DFT (r2SCAN) predicts that P impurity at the (11-23) symmetric tilt boundary with [1-100] tilt axis in hexagonal close-packed Ru (A = 0.83 nm² per solute) (remark: not checked against measurements; the host has moments that may be an artifact) has a segregation energy to the free surface, referenced to a substitutional solute in bulk Ru, most favourable site on either fracture surface (negative favours segregation) of -3.33 eV.